DFT results

ZrCuSiAs-type LaZnAsO, zinc-site copper (Cu_{Zn}), substitution level 1/8 | r²SCAN+D3(BJ)+SOC | ΔE_sub: 0.63 eV
Au8Ga2Sb in P-1 | DFT (PBEsol) | lattice parameter a: 3.837 angstrom | lattice constant b: 6.548 angstrom | unit cell dimension c: 8.305 angstrom
Rh-Pd compound Rh₃Pd in P4/mmm, (110) surface, 7.6 Å thick film | hybrid DFT (HSE06) | work function Φ: 5.20 eV
scandium bismuth oxide Sc₂BiO in P4/nmm, (100) surface, 10.5 Å thick film | DFT (r2SCAN) | surface energy: 1.00 J/m2
scandium platinum selenide Sc₆PtSe₅ in C2/m, neutral selenium vacancy defect (v_{Se}) (site 3 of 3), 36-site supercell, all Δμ = 0 relative to the elemental phases | MACE-MPA-0 (machine-learned potential) | energy of formation: 3.83 eV
tungsten aluminum selenide W₄AlSe₈ in F4̄3m | DFT (PBEsol) | ΔHf: -0.50 eV per atom
cobalt zinc cadmium silicide Co₆Zn₂CdSi₃ in Cmmm | DFT (LDA) | electronic DOS in a window of about ±0.4 eV centered on the Fermi energy: 0.559 states/eV per atom
mercury platinum chloride HgPtCl₆ in C2/m | rVV10 | compression modulus: 25 GPa